Calculated properties

## gaseous Cr(CO)2, name: dicarbonylchromium
G0W0@ωB97X-D3(BJ)//ωB97X-D3(BJ) results
remark: not checked against measurements; spin-contaminated
binding energy of occupied level 13, counted from the highest, with levels of like energy grouped: 16.9 eV
binding energy of occupied level 14, counted from the highest, with levels of like energy grouped: 17.4 eV
binding energy of occupied level 15, counted from the highest, with levels of like energy grouped: 17.8 eV
binding energy of occupied level 16, counted from the highest, with levels of like energy grouped: 19.7 eV
binding energy of occupied level 17, counted from the highest, with levels of like energy grouped: 32.9 eV
binding energy of occupied level 18, counted from the highest, with levels of like energy grouped: 35.7 eV

## monoclinic zirconium oxide, point defect Tc(Zr), charge 0, spin 3/2, about C1 symmetry, nucleus: Zr with 7 O at 2.06 to 2.29 Å, 3.36 Å from the atom with the most spin
DFT-HSE06 results
remark: hardly checked against measurements for such a metal; the isotropic part is numerically unsure by about 3 MHz; the isotropic part lacks core polarization
A(⁹¹Zr) principal value (smallest in magnitude): -3.75 MHz
zirconium-91 principal hyperfine coupling (intermediate in magnitude): -4.26 MHz
A(⁹¹Zr) principal value (largest in magnitude): -5.44 MHz

## amorphous In-Ga-O with In:Ga = 1:2, O atom (bonded to 3 Ga; 3.95 Å from the defect) at interstitial H (charge +1; as a hydroxyl; nearest metals Ga at 2.4 Å, In at 2.6 Å, In at 2.7 Å, In at 3.0 Å and Ga at 3.1 Å)
LAK on r2SCAN geometries results
remark: such values missed their lab check; a learned potential made the glass
¹⁷O NMR quadrupolar coupling parameter C_Q: 4.67 MHz

## clean silver (111) surface, ordered monolayer of the amine C12H27N (R-NH2 → RNH2*, R = dodecyl)
optB88-vdW on rev-vdW-DF2 geometries results
remark: not checked against measurements; a small difference, which magnifies errors
grafting energy per additional molecule between grafting densities of 3.97 and 4.63 nm⁻² (negative = favourable): -1.6 eV